Calculated properties

L12 CrNi$_{3}$ by DFT (PBEsol) => density of states within about 0.4 eV of the Fermi level 1.216 states/eV per atom, spin polarisation near the Fermi level 64.74 %, highest zone-centre vibration of the computed cell 311.6 cm⁻¹, largest spin moment on one atom 2.016 μB
La$_{6}$SbPSe$_{4}$ (C2/m), in the unit cell of La$_{6}$AsPSe$_{4}$ by r2SCAN+D4 => density of states within about 0.4 eV of the Fermi level 0.464 states/eV per atom
Bi$_{3}$GaO (Pm$\bar{3}$m) by MS2 => density of states within about 0.4 eV of the Fermi level 0.715 states/eV per atom
Mo$_{3}$Ta$_{2}$NbC$_{6}$ (P$\bar{3}$m1) by mBEEF => density of states within about 0.4 eV of the Fermi level 0.454 states/eV per atom